Calculated properties

Formula; Symmetry; Case; Theory; Phonon frequency below which 50% of the heat is carried for a grain size of 100 nm [cm^-1]; Phonon frequency below which 90% of the heat is carried for a grain size of 100 nm [cm^-1]
Ca2PdNbO6; P21/m; at 300 K; r2SCAN; 88; 287
BaCuF5; Immm; at 300 K; r2SCAN; 66; 259
AlSiAsSe; P3m1; at 300 K; r2SCAN+rVV10; 91; 140
CuAuAl2Te4; I-4; at 300 K; r2SCAN+rVV10; 50; 98
Cs2MnSnTe4; Fddd; at 300 K; r2SCAN+rVV10; 30; 180
kyawthuite (BiSbO4); -; at 300 K; r2SCAN; 79; 266
Zn3BeS4; P-43m; at 600 K; r2SCAN; 74; 125
AgNiF3; Cmcm; at 300 K; r2SCAN+U; 91; 302